Calculated properties

Hg2CdO2 (R-3m, #166)
functional: HSE06
theoretical band gap: 1.38 eV

Ti3MoAl2 (P4/mmm)
functional: r²SCAN
density: 5.05 g/cm³
energy above competing phases: 51 meV/atom
cohesive energy: 4.84 eV/atom
states at Fermi level: 0.55 per eV per atom

PdHf2O6 (Pbcn, #60)
functional: r²SCAN
net moment: 0.00 μB/atom

Fr2Nd2MgCdPo6 (Amm2, #38)
functional: r2SCAN+rVV10
energy of formation: -1.14 eV/atom

Zn2BeIn4Te9 (C2), (20-1) surface
functional: r2SCAN+rVV10
remark: may be polar
surface energy: 0.55 J/m2

Zn3SnGe2Sb2Te2 (I-4m2, #119)
functional: r2SCAN+rVV10
volume: 28.3 Å³/atom

Al9P (Pmm2, #25)
functional: r²SCAN
net moment: 0.00 μB/atom

ScZr3Cr8Al6C6 (Cm)
functional: r²SCAN
shear modulus: 127 GPa
Young's modulus: 296 GPa

NaSrGeNbO6 (R3, #146)
functional: r²SCAN
volume: 11.5 Å³/atom

Cr3In (Immm, #71)
functional: r²SCAN
theoretical band gap: 0.00 eV

Sr3TaO5 (Immm, #71)
functional: r²SCAN
remark: the magnetic order is undecided
largest atomic moment: 0.08 μB
magnetisation: 0.08 T
size of the spin polarisation at Fermi level: 93 %

Mn3FeGe3 (P-1)
functional: r²SCAN
remark: the magnetic order is undecided
largest atomic moment: 3.36 μB
magnetisation: 0.00 T
size of the spin polarisation at Fermi level: 0.00 %
lead of parallel spins over the best other order: 0.0 meV per magnetic atom

BBi (P-1, #2)
functional: r2SCAN+rVV10
energy of formation: 0.15 eV/atom

Ni2FeSbO6 (R3, #146)
functional: r2SCAN+U
energy of formation: -1.51 eV/atom

Ca2SnI3 (P3m1, #156), gap: HSE06, wavelength: 589, thickness: 500
functional: r2SCAN+rVV10 with independent particles and HSE06's gap, where absorption reaches 1 per μm
remark: by direct transitions alone, 0.42 eV above the indirect gap
photon energy at which absorption reaches 1 per μm: 1.72 eV

NbAsS5 (P1, #1)
functional: r2SCAN+rVV10
volume: 22.3 Å³/atom